| crystal | space group | system | theory | remark | result |
|---|---|---|---|---|---|
| monoclinic HfO2 | P21/c | Fe on Hf's site, charge -1, spin 5/2, about C1 symmetry, nucleus: Hf with 7 O at 2.02 to 2.26 Å, 3.81 Å from the atom with the most spin | HSE | - | net spin on the atom (in its Voronoi cell) 0.008 electrons; net s spin on the atom (in its PAW sphere) 0.001 electrons; net p spin on the atom (in its PAW sphere) 0.001 electrons; net d spin on the atom (in its PAW sphere) 0.007 electrons |
| Si (silicon) | - | Mn interstitial (Mn_i), charge 0, spin 3/2, about C3v symmetry, nucleus: Si with 4 Si at 2.34 to 2.42 Å and 1 Mn at 2.43 Å, 2.43 Å from the atom with the most spin, mean of 3 alike | HSE | - | net spin on the atom (in its Voronoi cell) 0.023 electrons; net s spin on the atom (in its PAW sphere) -0.008 electrons; net p spin on the atom (in its PAW sphere) 0.014 electrons; net d spin on the atom (in its PAW sphere) -0.002 electrons |
| InGaZnO4 (IGZO) | P2/m, monoclinic | substitutional P on the O site (PO), Ga and Zn ordered in rows, charge 0, spin 1/2, on the O site with 2 Ga and 2 Zn at a mean 2.03 Å, about Cs symmetry, nucleus: P with 2 Ga at 2.21 Å and 2 Zn at 2.22 to 2.42 Å, part of the defect and with the most spin | DD-PBE0 on HSE06 geometries | this charge is never the stable one | net spin on the atom (in its Voronoi cell) 0.582 electrons |
| HfSiO4 (hafnium silicate) | I4_1/amd, tetragonal | vacancy on the Si sublattice (VSi), charge -2, spin 1, about C2 symmetry, nucleus: Si with 4 O at 1.62 to 1.63 Å, 3.4 Å from the atom with the most spin, mean of 2 alike | DD-PBE0 on HSE06 geometries | this charge is never the stable one | net spin on the atom (in its Voronoi cell) 0.000 electrons |
| 3C-silicon carbide | F-43m, cubic | Si self-interstitial (Si_i), 3C polytype, charge +1, spin 1/2, about Cs symmetry, nucleus: C with 4 Si at 1.85 to 1.90 Å, 4.25 Å from the atom with the most spin, mean of 2 alike | r²SCAN on HSE06 geometries | this charge is never the stable one; the state is in doubt | net spin on the atom (in its Voronoi cell) 0.022 electrons |
| monoclinic zirconia | P2_1/c, monoclinic | N-vacancy pair (NO–VO), charge 0, spin 1/2, on the O site with 4 Zr at a mean 2.21 Å and the O site with 3 Zr at a mean 2.09 Å, about C1 symmetry, nucleus: Zr with 5 O at 2.06 to 2.29 Å and 1 N at 2.09 Å, 3.48 Å from the atom with the most spin | r²SCAN on HSE06 geometries | - | net spin on the atom (in its Voronoi cell) 0.183 electrons |
| ZnO (zinc oxide) | - | In-vacancy pair (InZn–VZn), charge +1, spin 1, about Cs symmetry, nucleus: In with 4 O at 1.99 to 2.14 Å, part of the defect, 4.57 Å from the atom with the most spin | DD-PBE0 on HSE06 geometries | - | net spin on the atom (in its Voronoi cell) -0.001 electrons |
| β-silicon nitride | P6_3/m, hexagonal | substitutional As on the N site (AsN), charge -3, spin 1/2, on the N site with 3 Si at a mean 1.74 Å, about C1 symmetry, nucleus: Si with 4 N at 1.71 to 1.75 Å, 3.44 Å from the atom with the most spin | PBEsol on HSE06 geometries | this charge is never the stable one | net spin on the atom (in its Voronoi cell) 0.008 electrons |
| low quartz (silica) | - | As-H pair (As_Si–H_i), charge -1, spin 1/2, about C1 symmetry, nucleus: Si with 4 O at 1.58 to 1.63 Å, 2.94 Å from the atom with the most spin | PBEsol on HSE06 geometries | this charge is never the stable one | net spin on the atom (in its Voronoi cell) 0.011 electrons |
| GaAs (gallium arsenide) | - | N-vacancy pair (NAs–VAs), charge 0, spin 1/2, about C1 symmetry, nucleus: Ga with 1 N at 2.07 Å and 2 As at 2.56 Å, with the most spin | PBEsol on HSE06 geometries | this charge is never the stable one | net spin on the atom (in its Voronoi cell) 0.337 electrons |
| zinc-blende SiGe | F-43m | vacancy of Ge next to a vacancy of Si, an ordered alloy, charge +1, spin 1/2, about Cs symmetry, nucleus: Si with 4 Ge at 2.39 to 2.42 Å, 3.94 Å from the atom with the most spin, mean of 2 alike | HSE | - | net spin on the atom (in its Voronoi cell) 0.026 electrons; net s spin on the atom (in its PAW sphere) 0.003 electrons; net p spin on the atom (in its PAW sphere) 0.009 electrons; net d spin on the atom (in its PAW sphere) 0.001 electrons |
| AlN (aluminum nitride) | - | vacancy-H pair (V_Al–H_i), charge +1, spin 3/2, about Cs symmetry, nucleus: Al with 4 N at 1.87 to 1.88 Å, 1.88 Å from the atom with the most spin, mean of 2 alike, the higher in isotropic coupling's size of 2 such | DD-PBE0 on HSE06 geometries | a state with opposed spins is lower; the ground state is unsure | net spin on the atom (in its Voronoi cell) 0.001 electrons |